Simulation summary

formula	space group	theory	energy of formation [eV/atom]	expt.
Ag1 Hf1 Zn14	Amm2	DFT (r2SCAN)	0.0	-
YSc3Ni8	P3m1	DFT (r2SCAN)	-0.4	-
N1 Ni2 W3	P4₁32	DFT (r2SCAN)	-0.2	-
As1 Cr1 La1 O1	P4/nmm	DFT (r2SCAN)	-2.0	-
Nd2 Ni1 O4	Cmce	r2SCAN+U	-3.0	-
Y3SnB	Pm-3m	DFT (r2SCAN)	-0.6	-
In1 Na3 O8 P2	C2/m	DFT (r2SCAN)	-2.4	-
Au1 Fe1 Sb4	P2/m	DFT (r2SCAN)	0.0	-
Fe1 Mn1 O12 V4	C2	r2SCAN+U	-2.3	-
Cl6 Li1 Pb2 Tl1	R3	r2SCAN+rVV10	-1.5	-
As4 Ni2 Pd2 Ti1 Zr2	Pm	DFT (r2SCAN)	-0.8	-
FeZn	I4/mmm	DFT (r2SCAN)	0.0	-
Co1 Ga3 Ni2	P4/mmm	DFT (r2SCAN)	-0.3	-
Rb₂B₄O₅(OH)₄·H₂O	P-1	DFT (r2SCAN)	-2.0	-
Er1 Pt2 Si1	Pnma	DFT (r2SCAN)	-1.3	-
O1 Rh1 Zr3	Cmcm	DFT (r2SCAN)	-1.5	-
Th2S3	Pnma	DFT (r2SCAN)	-2.2	formation enthalpy -262 kcal/mol (298 K)
La1 Rh1 Sn2	Cmcm	DFT (r2SCAN)	-0.8	-
C1 Ca2 Ir1	P4/mmm	DFT (r2SCAN)	-0.3	-
Ba2 Cd1 S5 U1	Cmc2₁	r2SCAN+rVV10	-1.9	-
Cs3PdO2	Pnnm	r2SCAN+rVV10	-1.0	-
C₆H₁₀ClN₃	C2/c	r2SCAN+rVV10	-0.2	-
Cs2 K1 Np3 O12	R-3m	DFT (r2SCAN)	-2.6	-
Cs3K3SrI8	R-3m	r2SCAN+rVV10	-1.8	-